ScInN2 (P4/mmm) was studied in LDA, where its computed minimum direct band gap equals 0.977 eV.
Within PBEsol, ordered NiGe₀.₅Si₀.₅ (Pmm2, No. 25) (+2% (001) biaxial strain, out-of-plane dimension fixed) is found to have a mean density of states in a window of roughly ±0.2 eV centred on EF of 0.325 states/eV per atom, a ⟨vF⟩ of 5.672 10⁵ m/s and a ⟨σ∥⟩ (tension positive) of 6.524 GPa.
Within PBE, CaNi₂P₂ (I4/mmm, No. 139) (under uniaxial strain of +3.6% in the [001] direction) is found to have an atomic volume of 14.6 A^3/atom.
ordered Hf₀.₅Ti₀.₅NbN₂ (Pmm2, No. 25) ((001) plane strained biaxially by -0.75%) was studied in PBEsol, where its a-axis length equals 3.058 angstrom, its b equals 4.339 angstrom, its cell parameter along the c axis equals 6.241 angstrom, its mass density equals 9.387 g cm⁻³, its mean NN distance equals 2.152 angstrom and its distance from niobium to the closest atom in its first coordination shell equals 2.171 angstrom.